[r2SCAN+rVV10] In3Ga2N5 (I-4m2), P substitutional on N (P_{N}) (next to 4 Ga), 1 in 25: substitution energy = 1.3 eV
[PBEsol] La3TiPd12 (P4/mmm), Hf substituting for La (site 1 of 2), 1 in 6: substitution energy = -0.5 eV
[LDA] Ga7Al3 (P-1), Li substituting for Ga (site 4 of 4), 1 in 28 (remark: doubtful: it includes the strain energy of another functional's geometry): substitution energy = -1.0 eV
[PET-OMat-S (machine-learned potential)] Ag2TeI6, Sb substitutional on Te (Sb_{Te}) in a sheet, 1 in 4: substitution energy = -0.7 eV